DFT results

According to a collision-limit estimate on CCSD(T)//PBE0-D3(BJ), the gas-phase reaction [BiF3]2 → 2 BiF3 (remark: not checked against measurements) has an upper bound on log10(k∞/s⁻¹) at 200 °C of 8.9, an upper bound on log10(k∞/s⁻¹) at 300 °C of 10.5 and an upper bound on log10(k∞/s⁻¹) at 400 °C of 11.6.